{"compound": "one Hf atom on suspended single-layer 1T-TiS2 with a closest-spaced pair of V_S, one per face", "system": "at the transition state for passing through", "method": "r2SCAN+rVV10", "remark": "the spin state depends on the k-mesh", "Hirshfeld spin moment of Hf [Bohr magnetons]": 0.17, "net spin magnetization [Bohr magnetons]": 3.99}